the gas-phase dissociation TaF5(OMe2)⁻ → TaF4(OMe2) + F⁻ was studied in ωB97M-V//ωB97X-D3(BJ) (remark: not checked against measurements), where its dissociation energy at 0 K equals 3.46 eV.
Within HSE06 on r²SCAN geometries, a Ga atom (with a share of the trapped electrons; neighbours O at 1.91, 1.98, 1.98 and 2.03 Å; nearest metal In at 2.83 Å; 3.22 Å from the defect) at interstitial H (charge -1; as a hydroxyl; nearest metals Ga at 2.5 Å, Ga at 2.6 Å, Ga at 2.6 Å, In at 2.9 Å and In at 2.9 Å) in amorphous In-Ga-Zn oxide (In:Ga:Zn = 2:3:1) (remark: such values missed their lab check; a learned potential made the glass; it may ionize in a larger cell; metals trap two of the electrons, and in HSE06 such forms are almost never as stable as charge +1) is found to have a quadrupole coupling C_Q of ⁷¹Ga of 14.2 MHz and a field-gradient asymmetry η of 0.75.
Within PBE0-D3(BJ)/SMD//B3LYP-D4 with no outer waters, the aqueous conversion of [Cd(C2H7NO)(H2O)4]²⁺ (octahedral, singlet, ligand bound by 1 alcohol OH and 1 amine N, protonated at coordinated alcohol O) to [Cd(C2H7NO)(H2O)5]²⁺ (octahedral, singlet, ligand bound by 1 amine N, protonated at alcohol O) (balanced by liquid water; ligand, in any protonation state: ethanolamine) (remark: not checked against measurements) is found to have a standard Gibbs energy change at 25 °C of 15.0 kJ/mol.
a slab model of the orthorhombic Pca21 ZrO₂ (111) surface (free-standing, 5 cation layers) (polar axis along c, each face with 4 extra O in peroxide form per 46 Å² surface cell) was studied in r²SCAN+rVV10 (remark: not checked against measurements), where its change from the bulk in the spacing between cation layers 1 and 2 (counted from the polarization's positive face) equals 2.5 %, its change from the bulk in the spacing between cation layers 2 and 3 (counted from the polarization's positive face) equals 0.5 %, its change from the bulk in the spacing between cation layers 3 and 4 (counted from the polarization's positive face) equals 1.3 % and its change from the bulk in the spacing between cation layers 4 and 5 (counted from the polarization's positive face) equals 5.0 %.
SiClCH₃* → CH₃* + SiCl* on Cu(111) was studied in r²SCAN+rVV10//rev-vdW-DF2 (remark: the same calculation in rev-vdW-DF2 missed its lab check), where its activation barrier from the adsorbed reactant equals 1.22 eV.
the gas-phase reaction SI2 → SI + I was studied in r²SCAN-D4//PBE0-D3(BJ) (remark: not checked against measurements; spin-orbit coupling is treated only roughly), where its bond dissociation enthalpy at 298 K equals 147.3 kJ/mol.
Within optB88-vdW//rev-vdW-DF2, the reaction Al(CH3CH(CH2)CH3)2(CH3CH(CH3)O)* → Al(CH3CH(CH2)CH3)2* + CH3CH(CH3)O* on Al-terminated γ-TiAl(110) (remark: this method puts whole depositions too far uphill) is found to have a reaction energy (each species adsorbed separately) of 0.24 eV.
An Os dopant on a Si site in α-quartz silica in P3₂21 (N↑ − N↓ equivalent to 3 μB at q = -1 and 2 μB at q = -2, higher-lying local minimum at q = -1) was studied in DFT-HSE06 (remark: such values missed their lab check), where its emission width at 0 K (electron capture at charge -1) equals 0.52 eV and its emission width at 0 K (hole capture at charge -2) equals 0.54 eV.
The reaction NH2* + HexSH → C6H13S* + NH3 (HexSH = hexanethiol) on NH₂/NH-terminated amorphous Si₃N₄ (4.3 NH₂/nm², 4.3 NH/nm²) (slab cell with a surface area of 1.16 nm²) was studied in r²SCAN+rVV10 (remark: this method missed its lab check on barriers; a higher saddle may lie on the way; its edge-sharing tetrahedra may be unusually reactive; one patch of a glass that a learned potential made; the slab has a lower form), where its activation barrier (from the adsorbed state) equals 0.98 eV and its transition-state energy (relative to the separated reactants) equals 0.12 eV.
H2 adsorbed on a full inhibitor layer of acetic acid (bound by AcOH → C2H3O* + O* + ½ H2; 3.9 per nm²) on pristine Mo(110) (surface cell area 1.54 nm², p = 10 Pa) was studied in transition-state theory on rev-vdW-DF2//r²SCAN+rVV10 (remark: r2SCAN+rVV10 missed its lab check on layers' densities and losses), where its log10 of the equilibrium fractional coverage by the intact molecule, ignoring reactions (250 °C) equals -7.4.
Within DFT-PBEsol, the type-B ledge (close-packed, with a triangular microfacet as its riser) on the (111)-oriented surface of rhodium metal in Fm3̄m (no reconstruction, monolayer-high, from the (331) vicinal surface with 5.4 Å wide terraces) (remark: such dipoles came out smaller than the few measured ones) is found to have a step dipole moment per period (positive if it lowers the work function) of 0.173 D.
Within HSE06 on r²SCAN geometries, ZnO:Sb (P6₃mc) with [Sb] = 8.8×10²⁰ cm⁻³ (2.08% of Zn sites) (without spin-orbit coupling, r2SCAN cell size and shape kept as before doping, periodically spaced neutral dopants, local point group 3m) (remark: not checked against measurements; another form is close in energy, and other methods may prefer it) is found to have a Fermi level above the conduction band edge (undoped host with as many electrons in jellium) of 1.038 eV.
electron-impact ion-pair formation from gas-phase IrHCl₂ giving IrCl₂⁺ and H⁻ was studied in CCSD(T)//ωB97X-D3(BJ) (remark: not checked against measurements), where its thermochemical threshold energy at 0 K equals 12.00 eV.
the gas-phase dissociative ionization e⁻ + dmae → (CH3)2NCH2CHO + H⁺ + 2 e⁻ (parent molecule: 2-dimethylaminoethoxyl radical) was studied in ωB97M-V//ωB97X-D3(BJ) (remark: not checked against measurements), where its thermochemical threshold energy at 0 K equals 14.22 eV.
Within PBEsol on HSE06 geometries, a P dopant on a Si site next to a H interstitial in zinc blende SiGe in F4̄3m (an ordered alloy, charge +1, spin 1/2, about C3v symmetry, nucleus: Ge with 4 Si at 2.39 to 2.40 Å, 8.27 Å from the atom with the most spin, mean of 3 alike) (remark: this charge is never the stable one; the isotropic part lacks core polarization) is found to have an isotropic ⁷³Ge hyperfine coupling a of -7.48 MHz and an axial ⁷³Ge hyperfine coupling b (A∥ = a + 2b) of -0.25 MHz.
an O-site vacancy near the SiO₂ (nitrided)/SiC (4H, polar faces) interface (SiO₂/Si-face 4H-SiC(0001) after nitridation, within the amorphous SiO₂ layer 3.9 Å from interface 1, bonded neighbors of the site: 2 Si) was studied in TASK (remark: one site in one model; shallow levels aren't counted), where its stable charge across the gap of 4H-SiC equals 0.00 e.